Calculations on Tl2CuF4 (space group I4/mmm, tetragonal) with DFT-r2SCAN yield an energy above hull of 13 meV/atom, a cohesive energy of 3.55 eV/atom, a density of 7.69 g/cm³ and a formation energy with spin-orbit coupling of -1.842 eV/atom. Calculations on LaW2B6 (space group Immm, orthorhombic) with DFT-r2SCAN yield an electrons per atom (filled shells, La 5d) of 2.0, a band centre from the Fermi level (filled shells, La 5d) of -3.96 eV, an electrons per atom (filled shells, La 4f) of 0.3, a band centre from the Fermi level (filled shells, La 4f) of -1.71 eV, an electrons per atom (filled shells, W 5d) of 4.8 and a band centre from the Fermi level (filled shells, W 5d) of -4.01 eV. With DFT-HSE06, we obtain for C8H15F6N2P (space group P2_1/m, monoclinic) a theoretical least direct gap of 6.40 eV and a theoretical band gap with spin-orbit coupling of 6.40 eV. Calculations on Na7Fe3O8 (space group P-1, triclinic) with r2SCAN+U yield a bulk modulus of 58 GPa. Calculations on nickel gallium sulfide (space group P-3m1, trigonal) with r2SCAN+rVV10 yield a nearest neighbours (Ga–S) of 2.20 Å and a nearest neighbours (Ni–S) of 2.40 Å. With r2SCAN+rVV10, we obtain for C14H15BrO (space group P2_1, monoclinic) a gap slope with pressure of -5.7 meV/GPa, a theoretical gap slope with log volume of 0.07 eV, a theoretical least direct gap slope with log volume of -0.12 eV and a hydrostatic bulk modulus of 12.1 GPa. With DFT-r2SCAN, we obtain for Sc6HfZr5 (space group C2/m) a states at the Fermi level of 1.53 per eV per atom. With r2SCAN+U, we obtain for Cu2Mg3(AsO4)3 (space group C2/c, monoclinic) a volume of 11.9 Å³ per atom. With DFT-r2SCAN, we obtain for Nb12Rh3Ir (space group Pmmm, orthorhombic) an interband ε2 (0.5 eV) of 105, an interband ε2 (0.75 eV) of 82, an interband ε2 (1 eV) of 63, an interband ε2 (1.25 eV) of 52, an interband ε2 (1.5 eV) of 53 and an interband ε2 (2 eV) of 36. Calculations on V5MoRh2 (space group Amm2, orthorhombic) with DFT-r2SCAN yield a bulk modulus of 208 GPa. Calculations on Pd9BiSb2 (space group P4/mmm, tetragonal) with DFT-r2SCAN yield a colour CIELAB (L*) of 84, a colour CIELAB (a*) of 1, a colour CIELAB (b*) of 2 and a colour CIELAB (C*) of 3. With DFT-HSE06, we obtain for 27H-silicon carbide a theoretical band gap of 2.86 eV. Experiment gives SiC (6H) a band gap of 3.0 eV (indirect, approximate). With r2SCAN+U shifted to the HSE06 gap, we obtain for CaMn6SiO12 (space group I4_1/acd, tetragonal) a theoretical onset above band gap of 0.20 eV, an onset of direct absorption at 10 per μm of 3.23 eV, a direct absorption at 589 nm of 0.00 per μm and an efficiency of an ideal solar cell 0.5 μm thick by direct absorption of 13.6 %. Calculations on FeGeP6 (space group C2/m) with DFT-r2SCAN yield an elastic constant (C46) of -6.8 GPa. With r2SCAN+rVV10, we obtain for Ba3Pd2Bi4 (space group C2/m, monoclinic) an electrons per atom (filled shells, Ba 5p) of 6.0, a band centre from the Fermi level (filled shells, Ba 5p) of -13.86 eV, an electrons per atom (filled shells, Pd 4d) of 9.5, a band centre from the Fermi level (filled shells, Pd 4d) of -2.72 eV, an electrons per atom (filled shells, Bi 6s) of 1.8 and a band centre from the Fermi level (filled shells, Bi 6s) of -10.84 eV. With DFT-r2SCAN, we obtain for Y2ScMg8 (space group C2/m, monoclinic) a colour CIELAB (L*) of 83, a colour CIELAB (a*) of 2, a colour CIELAB (b*) of 0.00 and a colour CIELAB (C*) of 2. Calculations on Nb2Co3Ni3 (space group Pmmm) with DFT-r2SCAN yield a resistivity times mean free path along worst axis of 24.7 ×10⁻¹⁶ Ω m² and a spin polarisation of current of -4 %. Calculations on Y2HfZn6 (space group P6/mmm, hexagonal) with DFT-r2SCAN yield a volume of 18.6 Å³ per atom. Calculations on PdV4S8 (space group I-4m2) with DFT-r2SCAN yield a field gradient Vzz (V) of 0.79 ×10²¹ V/m², a field gradient's asymmetry (V) of 0.68, a quadrupole coupling size (V) of 0.998 MHz and a highest NQR line (V) of 0.203 MHz. With DFT-r2SCAN, we obtain for ThAsS (space group P4/nmm, tetragonal) (remark: metallic, and in good metals electrons carry most of the heat) a bulk over shear modulus of 1.97, a longitudinal sound speed of 4.56 km/s, a transverse sound speed of 2.51 km/s, a mean sound speed of 2.80 km/s, a Debye temperature of 295 K and a minimum lattice thermal conductivity of 0.67 W/(m K). Calculations on CsAgCu2Cl4 (space group I222, orthorhombic) with r2SCAN+SOC yield a valence spin splitting of 2 meV and a conduction spin splitting of 0.00 meV. Calculations on SrLaAgTe2S (space group Cmcm, orthorhombic) with r2SCAN+rVV10 yield an elastic constant (C44) of 24.7 GPa, an elastic constant (C55) of 24.6 GPa and an elastic constant (C66) of 32.9 GPa. Calculations on SrAl3Si (space group I4mm, tetragonal) with DFT-r2SCAN yield an electrons per atom (filled shells, Al 3p) of 2.3, a band centre from the Fermi level (filled shells, Al 3p) of -3.75 eV, an electrons per atom (filled shells, Si 3p) of 3.2 and a band centre from the Fermi level (filled shells, Si 3p) of -3.69 eV. With DFT-HSE06, we obtain for Ac2H4Te (space group R-3m, rhombohedral) a theoretical band gap of 3.10 eV.